First-principles data

Crystal; Space group; System; Functional; Remark; Result
alpha-quartz GeO2; P3121; Al on Ge's site, charge +1, spin 1, about C2 symmetry, nucleus: Ge with 4 O at 1.71 to 1.86 Å, 1.86 Å from the atom with the most spin, mean of 2 alike; DFT-HSE06; -; "germanium-73 quadrupole coupling constant (QCC) -59.2 MHz; EFG asymmetry parameter η 0.19; spin density integrated over the atom's Voronoi cell -0.011 electrons; s contribution to the site's PAW-sphere spin magnetisation -0.004 electrons; p contribution to the site's PAW-sphere spin magnetisation -0.012 electrons"
α-aluminum(III) oxide; No. 167; nearest-neighbor Ge_Al–Zn_Al pair, charge -1, spin 1/2, about C3 symmetry, nucleus: Ge with 6 O at 1.99 to 2.07 Å, part of the defect and with the most spin; PBEsol on HSE06 geometries; this charge is never the stable one; "germanium-73 quadrupole coupling constant (QCC) 6.60 MHz; spin density integrated over the atom's Voronoi cell 0.375 electrons"
bixbyite yttrium sesquioxide; -; nearest-neighbor Ge_Y–V_Y pair, charge -1, spin 1/2, on the Y site with 6 O at a mean 2.28 Å and the Y site with 6 O at a mean 2.28 Å, about C1 symmetry, nucleus: Ge with 4 O at 1.76 to 1.81 Å, part of the defect, 2.85 Å from the atom with the most spin; PBEsol on HSE06 geometries; this charge is never the stable one; "germanium-73 quadrupole coupling constant (QCC) 28.0 MHz; spin density integrated over the atom's Voronoi cell -0.004 electrons"